We ran BEEF-vdW on the (100) facet of ordered Ba0.5Sr0.5Au2 in Immm, No. 71 (thickness t = 4.7 Å) (remark: doubtful) and found that its density of states within about 0.2 eV of the Fermi level is 0.368 states/eV per atom.
We ran SevenNet-l3i5 (machine-learned potential) on the (100) facet of HgCd2S2Te in I-4m2, No. 119 (thickness t = 10.8 Å) and found that its surface energy is 0.20 J/m2.
When a silver atom occupying a zinc lattice site (AgZn) in ordered Mg0.25Cd0.5Zn0.25Te in Pm, No. 6 (substitution level 1/4) is calculated with DFT-PBEsol, the lattice constant a is 7.813 Å, the lattice constant b is 4.514 Å, the lattice constant c is 7.846 Å, the mean distance from the doped site to its 4 nearest neighbours is 2.753 Å and the change in volume per atom is 0.288 %.
When Nb3W2Mo in P4mm is calculated with DFT (r2SCAN), the density of states within about 0.4 eV of the Fermi level is 0.669 states/eV per atom.